amorphous HfO2 with 6.7 OH per nm², dimethylbis(methylcyclopentadienyl)hafnium adsorbed on a full inhibitor layer of butanethiol (bound by BuSH + OH* → C4H9S* + H2O; 3.3 per nm²), less one molecule per cell,, 1.19 nm² cell by HSE06-D3(BJ)//r²SCAN+rVV10 (remark: not checked against measurements; one patch of a glass that a learned potential made) → energy of molecular adsorption, with negative values meaning bound -0.99 eV